We ran r2SCAN+rVV10 on rescaled rev-vdW-DF2 geometries on B in place of one Si atom 4.9 Å below the Ni/Si-terminated NiSi(111) surface (axes b < a < c) (remark: the same calculation in rev-vdW-DF2 missed its lab check on pure metals) and found that its substitution energy E_sub with BH3 gas minus 3/2 H2 as the B reservoir and solid Si as the Si reservoir is 0.34 eV. We ran rev-vdW-DF2 on the Br_Mo defect 2.5 Å below the Mo(111) surface (remark: this method missed its lab check on pure metals) and found that its substitutional formation energy E_f (μ_Br from gaseous HBr minus 1/2 H2, μ_Mo from bulk solid Mo) is 4.00 eV and its seg. energy (ref. like site at depth 5.2 Å, negative favors this site) is 0.27 eV.